Computed values

crystal, space group, case, functional, remark, result
Al2O3 in non-crystalline form, -, "one He atom, lowest-energy site in one cell, centered 2.52 Å from the nearest atom of the pristine glass, shortest contact He–Al 2.58 Å", PBE0-D3(BJ) on r2SCAN+rVV10 geometries, not checked against measurements; a learned potential made the glass, "binding energy of the dissolved species in the host (free gas as zero, negative if bound) 0.08 eV"
complex of one oxygen vacancy and 2 hydrogen atoms near the a-Al2O3/a-In3GaZn2O8 interface, -, at a depth of 0.4 Å in amorphous In3GaZn2O8 from interface 1, HSE06, one site in one model; the passivant doesn't stay bonded at the defect, total spin magnetic moment (q = +4) 0.00 Bohr magnetons
a single Pd adatom on Cu(111), -, -, PBEsol, the same calculation in r2SCAN+rVV10 missed its lab check on metal adatoms, "E_ads (vs. isolated atom, negative = bound) -3.473 eV"
single gas-phase pair of neutral Nb and Re atoms, -, most stable electronic state found within the spin-unrestricted approach, scalar-relativistic Hartree-Fock, unlike r2SCAN's, net number of unpaired spins at a separation of 0.4 Å 4
β-phase Si3N4(10-10) with surface group densities of 4.5 nm⁻² (NH2) and 4.5 nm⁻² (NH), -, "reaction N-H* + HfCl4 → N-HfCl3* + HCl (first ligand exchange), 1.32 nm² supercell", HSE06-D3(BJ)//r2SCAN+rVV10, not checked against measurements, "binding energy before reaction (negative if bound) -2.34 eV; reaction energy ΔE, separated reactants → separated products -0.74 eV; reaction energy ΔE, separated reactants → separated products, at the most favorable site found -0.97 eV; pre-desorption reaction energy, from separated reactants to adsorbed products -2.27 eV; E_des of the gaseous product 1.52 eV"
"*CCHCHCHC(C)CHC → *CCHC(C)CHCHCC + *H on CO*-precovered Ru(0001), 3.9 CO* nm⁻²", -, supercell area of 1.02 nm², optB88-vdW//rev-vdW-DF2, not checked against measurements, reaction energy with each species adsorbed separately 0.64 eV
4H-silicon carbide, -, "point defect B_{C}, 4H polytype, quasi-cubic C site, q = 0, spin moment 1 μB, defect density 1e20 cm⁻³, isotropic average", HSE06 (partly with r2SCAN force constants) + T-matrix and Boltzmann transport, "the same calculation in r2SCAN missed its lab check; leaves out scattering by the defect's spin or reorientation; rough, as its electronic state depends on the k-points; the force constants are rough", "lattice thermal conductivity suppression (1 − κL/κL,0) at 300 K 62 %; 1/κ_defective − 1/κ_pristine at 300 K 3.5 m K/kW"
"MIM capacitor stack with an amorphous SiO2 dielectric, TaN(001) electrodes and 4.0 added O atoms per nm²", -, interface number 2, HSE06, one small model of the interface; this method failed its lab check, metal–dielectric conduction band offset (CBO) relative to EF 3.28 eV
amorphous InGaZnO4 cooled from the melt at 270 K/ps, -, "O atom (bonded to 2 In and 1 Ga; to 2 In, 1 Ga and 1 Zn without the defect; 3.05 Å from the defect) at interstitial H (charge -1; as a hydroxyl; nearest metals Zn at 2.5 Å, Ga at 2.8 Å, In at 2.9 Å, Zn at 3.0 Å and Ga at 3.1 Å)", r2SCAN, "such values missed their lab check; a learned potential made the glass; metals trap two of the electrons, and in HSE06 such forms are almost never as stable as charge +1; includes a lasting rearrangement of the glass", ¹⁷O C_Q -3.61 MHz; EFG asymmetry parameter η 0.81
amorphous Ga2O3, -, "Ga atom (neighbours O at 1.87, 1.89, 2.01 and 2.04 Å; H at 1.65 Å; nearest metal Ga at 2.79 Å; 1.65 Å from the defect) at an O vacancy holding one H (charge +1; as H on metal; the missing O was bonded to 3 Ga; nearest metals Ga at 1.8 Å, Ga at 2.0 Å, Ga at 2.9 Å, Ga at 3.0 Å and Ga at 3.4 Å)", r2SCAN, "not checked against measurements; a learned potential made the glass; without the cell's charged background, about 0.2 eV higher per unit of positive charge; with the core hole its sign may differ", Ga 1s BE shift (initial state only) vs. mean Ga BE of the defect-free film 0.21 eV; initial-state Ga 1s core-level shift (CLS) from the same atom's binding energy in the pristine structure 0.33 eV
ZnO (zinc(II) oxide), P6_3mc, "S solute atom at an O lattice site near the I1 SF on (0001), q = 0", r2SCAN, -, sulfur Bader net charge at the nearest site to the fault plane -1.00 e; shortest interatomic distance from S at the site adjacent to the fault plane (closest site) 2.24 Å; Bader charge on S in the bulk-like region far from the fault -1.00 e; dNN(S) far from the fault 2.239 Å; relaxation volume far from the fault 11.9 Å3
supported Ni cluster of 4 atoms on α-SiO2(101) (cristobalite) with 4.9 single SiOH/nm², -, unreacted adsorbed state, r2SCAN+rVV10, this method missed its lab check; may include a change of the surface itself; rests on an intact structure that is metastable against reacting with the surface; the flat form isn't level, energy of the heaped or upright form less the flat-lying form -0.29 eV
amorphous InGaZnO_x (In/Ga/Zn molar ratio 1/1/4), -, "O atom (bonded to 1 Ga and 2 Zn at 1.81 to 2.03 Å), defect-free quenched configuration #1", r2SCAN, such values missed their lab check; a learned potential made the glass, ¹⁷O C_Q 3.85 MHz; EFG asymmetry parameter η 0.82
clean (-111)-oriented monoclinic ZrO2 surface, -, "F atom (bonded to Zr of the surface) of reacted WF6 (split into F5W (on O and Zr) and F (on Zr)), surface coverage 0.75 nm⁻²", PBEsol ΔSCF on r2SCAN+rVV10 geometries, "its lab check passed, but had no case like this; other products may be lower", "EB(F 1s) (adsorbate-free surface E_vac = 0, calibrated to one experimental line) 688.61 eV"
monoclinic HfO2, P21/c, "interstitial H next to interstitial N, charge +1, spin 1/2, about C1 symmetry, nucleus: O with 4 Hf at 2.15 to 2.27 Å, 2.58 Å from the atom with the most spin", HSE06, this charge is never the stable one, ¹⁷O Fermi contact term -16.4 MHz; ¹⁷O anisotropic hfi parameter (A∥ − a)/2 -6.46 MHz; e²qQ/h for ¹⁷O -0.73 MHz; EFG asymmetry parameter η 0.21; Voronoi spin population of the atom 0.037 electrons; Ns↑ − Ns↓ in the atom's PAW sphere 0.002 electrons
"SiCl2 adsorption on Ni-terminated δ-Ni2Si(100), axes ordered b < a < c", -, -, RPBE//rev-vdW-DF2, the same calculation in rev-vdW-DF2 missed its lab check on binding energies, Gibbs free energy change on adsorption (harmonic) at 200 °C and 10 Pa -0.55 eV; Gibbs free energy change on adsorption (harmonic) at 300 °C and 10 Pa -0.29 eV; Gibbs free energy change on adsorption (harmonic) at 400 °C and 10 Pa -0.04 eV
gaseous MoCp(NO), -, name: (cyclopentadienyl)(nitrosyl)molybdenum, ωB97M-V//ωB97X-D3(BJ), a ground state's spin is unsure; spin-contaminated, Mo 4d contribution to the orbital from which the electron is removed in vertical ionisation 41 %; C 2p contribution to the orbital from which the electron is removed in vertical ionisation 24 %; O 2p contribution to the orbital from which the electron is removed in vertical ionisation 18 %; N 2p contribution to the orbital from which the electron is removed in vertical ionisation 12 %; share of the vertical-ionization hole orbital not accounted for by the isolated atoms' occupied shells 4 %; r.m.s. radius of the orbital that loses an electron on vertical ionisation 2.0 Å
yttrium-doped wurtzite GaN (16.7% of cation sites), -, "(0001) film, -3% epitaxial strain, one Ga40Y8N48 SQS supercell", r2SCAN+rVV10, not checked against measurements, lattice constant a 3.186 Å; c lattice parameter 5.372 Å
gas-phase reaction Ta(NtBu)(NMe2)3 + H2O → Ta(NtBu)(NMe2)2(OH) + HNMe2, -, -, transition-state theory on PBE0-D3(BJ), not checked against measurements; the reactants first form a complex; the barrier from the reactants' complex may be much higher, log10 of the rate per molecule in s⁻¹ at a co-reactant partial pressure of 100 Pa and 200 °C 3.1; log10 of the rate per molecule in s⁻¹ at a co-reactant partial pressure of 100 Pa and 300 °C 3.0; log10 of the rate per molecule in s⁻¹ at a co-reactant partial pressure of 100 Pa and 400 °C 2.9
Hg (elemental mercury), P6/mmm, r2SCAN-relaxed structure, r2SCAN + SOC + Boltzmann transport with a constant relaxation time, the same calculation in r2SCAN missed its lab check on Hall coefficients for a constant mean free path; the lattice has imaginary phonons at 295 K in one or more functionals, "low-field ordinary Hall constant at 295 K for a field applied along the a direction (positive if hole-like) -6.37 ×10⁻¹⁰ m³/C; low-field ordinary RH (295 K, H ∥ c) -6.63 ×10⁻¹⁰ m³/C; 295 K ordinary Hall coeff. (low field, avg. over directions, − for electrons, + for holes) -6.46 ×10⁻¹⁰ m³/C"
MoI3 on the (111) surface of molybdenum, -, -, rev-vdW-DF2, this method missed its lab check on binding energies, Gibbs free energy change on adsorption (harmonic) at 200 °C and 10 Pa -7.07 eV; Gibbs free energy change on adsorption (harmonic) at 300 °C and 10 Pa -6.77 eV; Gibbs free energy change on adsorption (harmonic) at 400 °C and 10 Pa -6.48 eV
ZrSi2 (zirconium disilicide), Cmcm, "point defect Al_{Si}, Wyckoff 4c site of Si, shortest interatomic distance 2.39 Å (to Si)", PBEsol, not checked against measurements, "formation energy relative to the most stable Al site in the extreme Zr-rich limit, where a native defect has zero formation energy 0.30 eV; formation energy relative to the most stable Al site in the extreme Si-rich limit, where a native defect has zero formation energy 0.75 eV; defect formation energy relative to the lowest-energy Al site, with chemical potentials halfway between their extremes 0.30 eV"
C14 Be2W, -, r2SCAN-relaxed structure, PBEsol, -, "ρ₀λ product along a (constant mean free path approximation) 19.8 ×10⁻¹⁶ Ω m²; (ρ₀λ)_c, constant mean free path 12.9 ×10⁻¹⁶ Ω m²; ρλ product (constant mean free path, from the direction-averaged conductivity) 16.8 ×10⁻¹⁶ Ω m²"
first intermediate in the aqueous cleavage of the Si-N bond of Si(OH)3-NHSi(OH)3 (a cluster model of silicon nitride) by F⁻, -, "3 further explicit waters, etchant at 1 mol/L, associative path; at this point: adduct", ωB97M-V/SMD//B3LYP-D4, -, WBI of the Si–N bond to the leaving group 0.72; IAO partial charge of the central Si 1.86 e; IAO partial charge of the leaving nitrogen atom -1.22 e; bond order (Wiberg) of the new Si–F linkage 0.42
aqueous equilibrium [Hf(H2O)8]⁴⁺ ⇌ [Hf(OH)(H2O)7]³⁺ + H⁺, -, -, ωB97M-V/SMD//B3LYP-D4 with no outer waters and a literature proton hydration energy, this method missed its lab check; the method's mean absolute error on like measurements is 4.1 log units, acidity constant pK_a at 25 °C -8.4; standard Gibbs energy of reaction (ΔrG°) at 25 °C -48.2 kJ/mol
the aqueous equilibrium [TaO(OH)4(H2O)]⁻ + H2O2 ⇌ [Ta(O2)(OH)4(H2O)]⁻ + H2O, -, "ligand, in any protonation state: peroxide", PBE0-D3(BJ)/SMD//B3LYP-D4 with no outer waters, "not checked against measurements, and ωB97M-V/SMD's mean absolute error on binding constants is 8.1 log units", decimal logarithm of the equilibrium constant K at 25 °C 5.3
rutile TiO2 with 2 Al_Ti and 1 V_O per 8-f.u. cell, -, "lowest-energy configuration found, (110) film under -2% biaxial strain, space group Cm, ideal rutile axes with a ≤ b, single domain at 0 K and constant strain", PBEsol, the same calculation in r2SCAN+rVV10 missed its lab check; undoped rutile TiO2 comes out much too soft, directionally averaged static relative permittivity εr 27.2; total (electronic + ionic) out-of-plane dielectric constant 22.6; static dielectric constant along a 21.7; zero-frequency dielectric constant for E ∥ b 21.7; c-axis static dielectric constant 38.1
Ir(MeCp) adsorbed on Ir(111), -, -, rev-vdW-DF2, -, d_min(Ir_ads-Ir_surf) 2.53 Å; longest Ir-C bond length in the adsorbate 2.24 Å; longest carbon-carbon bond length in the adsorbate 1.49 Å
an isolated pair of neutral Li and Ru atoms, -, "lowest electronic state found, classical scattering by the repulsive part of the potential, by centre-of-mass energy", scalar-relativistic CCSD(T), not checked against measurements, transport cross-section σtr at E = 100 eV 1.89 Å²; transport cross-section σtr at E = 300 eV 1.01 Å²; transport cross-section σtr at E = 1000 eV 0.444 Å²; transport cross-section σtr at E = 3000 eV 0.173 Å²
borophosphosilicate glass (BPSG) with 3 B and 2 P atoms per 14 Si atoms (Si28B6P4O75 cell), -, "reaction B-O + HF → B-F + H-O of one molecule with one B-O bond, one site selected for a low-lying product, d(B–O) = 1.35 Å, ∠B–O–Si = 134°, attacked B with 3 O neighbors, leaving O with 1 B and 1 Si", transition-state theory on r2SCAN+rVV10, not checked against measurements; the glass is a bond-switching model; the attacked bond doesn't fully break; no tunnelling or back reaction, "log10 of the pre-exponential factor in s⁻¹ at 25 °C, including the zero-point contribution 13.6; log10 of the reaction rate constant k in s⁻¹ at 400 °C, starting from the molecular precursor state beside the bond 4.2; lg r at 400 °C (reaction frequency r per bond in s⁻¹, gas uptake equilibrated at 1 bar) 0.8; log10 of the pre-exponential factor in s⁻¹ at 400 °C, including the zero-point contribution 12.7; log10 of the reaction rate constant k in s⁻¹ at 900 °C, starting from the molecular precursor state beside the bond 7.5; lg r at 900 °C (reaction frequency r per bond in s⁻¹, gas uptake equilibrated at 1 bar) 2.9"
the gas-phase dissociative ionization e⁻ + Rh(C5Me5)(C2H4) → Rh(C5Me5)⁺ + C2H4 + 2 e⁻, -, -, r2SCAN-D4//ωB97X-D3(BJ), not checked against measurements, minimum energy thermochemically required for the reaction at 0 K 7.71 eV
the gas-phase dissociation MeSO3H → CH2SO2OH + H, -, parent molecule: methanesulfonic acid, CCSD(T)//ωB97X-D3(BJ), not checked against measurements, bond cleavage energy at 0 K 4.45 eV